First-principles data

Within mBEEF, CrMo2W2C5 (Cm) (remark: doubtful: it includes the strain energy of another functional's geometry) is found to have a total energy with respect to the Amm2 configuration with 25% unlike-atom pairs of -5.796 meV/atom.